Calculated properties

Q: What does r²SCAN give for Te on the Bi site in rhombohedral Ga$_{2}$SbBi (#160) (14.3% Te substitution)?
A: The density of states within about 0.4 eV of the Fermi level is 0.126 states/eV per atom.

Task: estimate the PBEsol result for the neutral Sn vacancy in half-Heusler AuMnSn (24-atom host supercell).
Answer: density of states within about 0.4 eV of the Fermi level 0.389 states/eV per atom and largest spin moment on one atom 3.959 μB

Task: estimate the PBE result for Sr2RuFeO6 (Fm-3m) (remark: not the ground state; doubtful).
Answer: density of states within about 0.4 eV of the Fermi level 0.432 states/eV per atom

Q: What does PBEsol give for orthorhombic Nb$_{3}$AsP$_{2}$ (#44)?
A: The density of states within about 0.4 eV of the Fermi level is 0.265 states/eV per atom.

Task: estimate the LDA result for a neutral Ni interstitial in Ni2PAs (P3m1) (36-atom cell).
Answer: density of states within about 0.4 eV of the Fermi level 0.510 states/eV per atom

Q: What does r²SCAN give for orthorhombic Ge$_{2}$NbTiO$_{8}$ (#21) (remark: doubtful)?
A: The density of states within about 0.4 eV of the Fermi level is 0.263 states/eV per atom and the spin polarisation near the Fermi level is 78.38 %.

Task: estimate the PBEsol result for the neutral Fe vacancy in C15 ZrFe$_{2}$ (24-atom host supercell).
Answer: density of states within about 0.4 eV of the Fermi level 1.023 states/eV per atom, spin polarisation near the Fermi level -11.96 % and largest spin moment on one atom 1.662 μB

Q: What does r²SCAN give for full-Heusler CrCo$_{2}$Si?
A: The density of states within about 0.4 eV of the Fermi level is 0.462 states/eV per atom, the spin polarisation near the Fermi level is 96.92 % and the largest spin moment on one atom is 2.189 μB.

Q: What does LDA give for P substituting for Se in ZrTiS2Se2 (P-3m1) (25% P)?
A: The density of states within about 0.4 eV of the Fermi level is 0.320 states/eV per atom.

Q: What does LDA give for a neutral Ge vacancy (next to 1 C) in Ge3C (P3m1) (36-atom cell)?
A: The density of states within about 0.4 eV of the Fermi level is 0.167 states/eV per atom.

Task: estimate the PBEsol result for orthorhombic Ti$_{3}$VSi$_{2}$Ge$_{2}$ (#47) (-1.6% biaxial strain in the (001) plane, indexed on the ordered cell).
Answer: density of states within about 0.4 eV of the Fermi level 0.689 states/eV per atom

Q: What does r²SCAN give for a neutral B interstitial in C15 HfZn2 (Fd-3m) (24-atom cell)?
A: The density of states within about 0.4 eV of the Fermi level is 0.697 states/eV per atom.

Q: What does PBEsol give for the neutral Si vacancy in tetragonal Ni$_{3}$Si (#123) (biaxially strained by +2% in the (001) plane, cell of 32 atoms) (remark: doubtful)?
A: The density of states within about 0.4 eV of the Fermi level is 0.773 states/eV per atom and the spin polarisation near the Fermi level is -2.74 %.

Q: What does r²SCAN give for H on the O site (site 2 of 5) in tetragonal W$_{3}$ReO$_{12}$ (#123) (1 out of 24)?
A: The density of states within about 0.4 eV of the Fermi level is 0.151 states/eV per atom.

Task: estimate the PBE result for a Ga substitutional in face-centered cubic Co (1 out of 27).
Answer: density of states within about 0.4 eV of the Fermi level 1.124 states/eV per atom, spin polarisation near the Fermi level -65.13 %, net spin moment of the cell 41.38 μB and largest spin moment on one atom 1.670 μB

Q: What does r²SCAN give for LaPd2As2 (I4/mmm)?
A: The density of states within about 0.4 eV of the Fermi level is 0.313 states/eV per atom.

Q: What does PBEsol give for the neutral C vacancy (site 7 of 7) in trigonal Sn$_{2}$Si$_{6}$C$_{7}$Ge (#156) (48-atom host supercell)?
A: The density of states within about 0.4 eV of the Fermi level is 0.190 states/eV per atom.

Task: estimate the PBE result for a neutral Li interstitial defect in tetragonal InB$_{2}$P$_{2}$As (#119) (30-atom host supercell).
Answer: density of states within about 0.4 eV of the Fermi level 0.142 states/eV per atom

Task: estimate the optB88-vdW result for a neutral W antisite on the Se site (site 4 of 4) in hexagonal NbWMo$_{2}$Se$_{8}$ (#187) (36-atom host supercell).
Answer: density of states within about 0.4 eV of the Fermi level 0.358 states/eV per atom

Q: What does PBEsol+D3 give for BiSbTe3 (C2/m)?
A: The density of states within about 0.4 eV of the Fermi level is 0.225 states/eV per atom.

Q: What does r²SCAN give for tetragonal ZnFe$_{7}$ (#123) (middle pair)?
A: The density of states within about 0.4 eV of the Fermi level is 0.625 states/eV per atom, the spin polarisation near the Fermi level is -53.96 %, the net spin moment of the cell is 36.61 μB, the largest spin moment on one atom is 2.775 μB and the interaction energy of the pair (negative for attraction) is 0.106 eV.

Q: What does PW91 give for Si on the Al site (site 1 of 2) in trigonal Ta$_{3}$Mo$_{3}$Al$_{2}$C$_{4}$ (#156) (25% Si substitution)?
A: The density of states within about 0.4 eV of the Fermi level is 0.511 states/eV per atom.

Q: What does PBEsol give for a neutral Pt antisite on the In site in fluorite-type PtIn$_{2}$ (24-atom host supercell)?
A: The density of states within about 0.4 eV of the Fermi level is 0.365 states/eV per atom.

Task: estimate the LDA result for tetragonal Al$_{3}$GaSe$_{4}$ (#121).
Answer: density of states within about 0.4 eV of the Fermi level 0.080 states/eV per atom

Task: estimate the vdW-DF result for hexagonal Mo$_{3}$SnS$_{8}$ (#187).
Answer: density of states within about 0.4 eV of the Fermi level 0.085 states/eV per atom

Q: What does r2SCAN+rVV10 give for the neutral As vacancy in tetragonal EuFe$_{2}$As$_{2}$ (#139) (25-atom host supercell)?
A: The density of states within about 0.4 eV of the Fermi level is 1.359 states/eV per atom, the spin polarisation near the Fermi level is 33.87 %, the net spin moment of the cell is 57.38 μB and the largest spin moment on one atom is 6.717 μB.

Task: estimate the PBEsol result for Fe on the Pt site in orthorhombic ThPt$_{2}$Si$_{2}$ (#71) (10% Fe doping, -1.2% biaxial strain in the (100) plane).
Answer: density of states within about 0.4 eV of the Fermi level 0.547 states/eV per atom, spin polarisation near the Fermi level -2.77 %, net spin moment of the cell 1.777 μB and largest spin moment on one atom 1.522 μB

Task: estimate the r2SCAN+SOC result for monoclinic Si$_{5}$C$_{2}$Ge$_{3}$ (#8).
Answer: density of states within about 0.4 eV of the Fermi level 0.066 states/eV per atom

Task: estimate the LDA result for Cu on the Co site (site 4 of 4) in monoclinic VCo$_{4}$Ni$_{3}$Si$_{4}$ (#6) (12.5% Cu substitution).
Answer: density of states within about 0.4 eV of the Fermi level 0.789 states/eV per atom

Task: estimate the RPBE result for PtCuAl4 (I422).
Answer: density of states within about 0.4 eV of the Fermi level 0.360 states/eV per atom

Task: estimate the RPBE+SOC result for As on the Si site in MnP-type NiSi (#62) (25% As substitution).
Answer: density of states within about 0.4 eV of the Fermi level 0.370 states/eV per atom

Task: estimate the PBE result for the orthorhombic NiGe(0 1 0) surface (3.5 Å thick layer).
Answer: density of states within about 0.4 eV of the Fermi level 0.682 states/eV per atom